DFT results

At the HSE06 on r2SCAN geometries level, a Ga atom (bonded to 4 O; 3.09 Å from the defect) at an O vacancy holding two H (charge 0; as two H on metals; the missing O was bonded to 1 In, 1 Ga and 1 Zn; nearest metals Zn at 2.6 Å, In at 2.6 Å, Ga at 2.7 Å, Zn at 2.9 Å and Zn at 3.2 Å) in InGaZnO₄ in a low-density amorphous state at 5.53 g/cm³ (remark: such values missed their lab check; a learned potential made the glass) shows a ⁷¹Ga C_Q of 12.9 MHz.